Relaxed structures from a DFT study of C on Si's site next to O on C's site in SiC (P63mc); 4H polytype, on the hexagonal site of C and the quasi-cubic site of Si

They can include metastable forms, forms that only their symmetry keeps from distorting, and reference structures, such as a clean host or a free molecule. Many lattices were held, and may come from another functional. Learned potentials proposed many of the starting structures, and made any amorphous part.

A supercell with the defect (80 C, 1 O and 79 Si atoms, charge +1, net moment 1 μB), relaxed in HSE06:
160
Lattice="-6.1558 10.6622 0 7.6948 -2.6655 -10.0772 -12.3116 -5.3311 0" pbc="T T T"
Si 0.084 -5.331 -10.057
Si -1.525 -2.681 -10.075
Si 1.565 -2.648 -10.054
Si 4.599 -2.641 -10.058
Si -3.079 -0.044 -10.076
Si 3.079 0.019 -10.075
Si -0.081 5.337 -10.061
C -3.077 5.822 -9.896
C -3.076 5.419 -8.383
C -6.152 -5.323 -8.186
C -3.068 -5.331 -8.187
C -7.696 -2.659 -8.186
C -4.616 -2.669 -8.184
C -1.538 -2.665 -8.184
C 1.535 -2.638 -8.173
C 4.621 -2.637 -8.177
C -9.237 0.004 -8.19
C -6.151 -0.002 -8.186
C -3.08 -0.01 -8.187
C -0.006 0.009 -8.187
C 3.077 0.017 -8.182
C -10.768 2.67 -8.189
C -7.683 2.668 -8.192
C -4.583 2.678 -8.236
C -1.573 2.681 -8.238
C 1.53 2.676 -8.193
C -6.151 5.339 -8.184
C -0.004 5.341 -8.19
Si -4.613 -6.217 -7.562
Si -6.157 -3.551 -7.554
Si -3.076 -3.556 -7.554
Si 0.001 -3.541 -7.551
Si -7.697 -0.885 -7.554
Si -1.539 -0.892 -7.551
Si 4.619 -0.869 -7.552
Si -9.231 1.779 -7.562
Si -6.147 1.778 -7.571
Si -3.078 1.765 -7.564
Si -0.008 1.789 -7.573
Si 3.076 1.79 -7.552
Si -7.687 4.443 -7.56
Si -4.589 4.478 -7.628
Si -1.568 4.48 -7.63
Si 1.533 4.45 -7.56
Si -3.079 7.146 -7.568
Si -0.002 7.122 -7.56
Si -4.618 -0.9 -7.548
Si 1.537 -0.868 -7.548
C -7.697 -6.214 -5.655
C -6.156 -3.558 -5.652
C -3.078 -3.561 -5.652
C -9.23 -3.544 -5.652
C -10.777 -0.885 -5.667
C -7.691 -0.887 -5.657
C -1.542 -0.889 -5.655
C 1.536 -0.875 -5.655
C -12.315 1.78 -5.668
C -9.229 1.775 -5.667
C -6.142 1.774 -5.673
C -3.08 1.768 -5.671
C -0.01 1.789 -5.677
C -10.771 4.438 -5.663
C -7.689 4.438 -5.664
C -4.6 4.453 -5.712
C -1.563 4.454 -5.714
C -6.164 7.117 -5.653
C -3.085 7.116 -5.671
C -4.615 -0.906 -5.642
Si -4.608 2.675 -5.057
Si -1.548 2.677 -5.058
Si -6.147 5.334 -5.058
Si -3.081 5.341 -5.054
Si -0.012 5.331 -5.061
Si -9.233 -5.322 -5.034
Si -6.154 -5.337 -5.046
Si -7.685 -2.658 -5.023
Si -4.615 -2.686 -5.022
Si -1.548 -2.66 -5.023
Si -9.233 -0.001 -5.041
Si -6.149 -0.007 -5.028
Si -3.079 -0.008 -5.024
Si -0.004 0.01 -5.039
Si -10.771 2.658 -5.048
Si -7.686 2.658 -5.048
Si 1.537 2.673 -5.042
Si -9.229 5.321 -5.049
Si -4.622 8.007 -5.039
Si -1.543 7.998 -5.046
C -12.32 -0.011 -3.164
C -9.228 -0.01 -3.15
C -10.773 2.646 -3.155
C -7.684 2.646 -3.157
C -13.859 2.656 -3.155
C -4.615 2.671 -3.163
C -1.543 2.666 -3.162
C -6.158 5.328 -3.16
C -3.085 5.331 -3.161
C -9.227 -5.331 -3.143
C -10.766 -2.668 -3.149
C -7.666 -2.663 -3.117
C -4.614 -2.725 -3.096
C -6.141 -0.022 -3.129
C -3.087 -0.017 -3.127
C -0.002 0.004 -3.148
C -12.31 5.307 -3.137
C -9.23 5.304 -3.14
C -7.72 8.002 -3.118
C -4.627 8.001 -3.147
Si -10.769 6.154 -2.566
Si -10.769 -4.443 -2.52
Si -7.688 -4.445 -2.522
Si -12.31 -1.784 -2.526
Si -9.219 -1.783 -2.516
Si -6.108 -1.795 -2.456
Si -3.12 -1.791 -2.456
Si -13.856 0.878 -2.527
Si -10.774 0.866 -2.528
Si -7.685 0.87 -2.518
Si -4.615 0.899 -2.513
Si -1.542 0.888 -2.52
Si -12.316 3.518 -2.531
Si -9.226 3.514 -2.532
Si -15.394 3.551 -2.52
Si -6.153 3.552 -2.527
Si -3.078 3.557 -2.526
Si -7.695 6.218 -2.529
Si -4.621 6.222 -2.527
Si -6.169 8.89 -2.516
O -10.771 5.861 -0.76
C -10.754 -4.449 -0.623
C -12.294 -1.788 -0.626
C -9.173 -1.792 -0.62
C -13.855 0.875 -0.628
C -10.768 0.859 -0.628
C -7.684 0.871 -0.622
C -4.616 0.918 -0.617
C -1.54 0.887 -0.623
C -15.399 3.549 -0.622
C -12.314 3.511 -0.632
C -9.233 3.51 -0.633
C -6.162 3.561 -0.627
C -3.073 3.56 -0.627
C -13.786 6.214 -0.628
C -7.755 6.22 -0.633
C -4.637 6.223 -0.628
C -6.211 8.883 -0.621
C -5.964 -1.805 -0.514
C -9.42 8.862 -0.514
Si -13.846 -2.665 -0.002
Si -10.744 -2.672 -0.001
Si -12.314 -0.016 -0.001
Si -0.003 0.001 -0.001
Si -13.868 2.639 0
Si -7.681 2.643 0.001
Si -12.331 5.248 -0.018
Si -9.212 5.249 -0.021
Si -15.374 5.325 -0.001
Si -6.175 5.333 -0.003
Si -3.088 5.331 -0.002
Si -4.647 7.998 -0.002
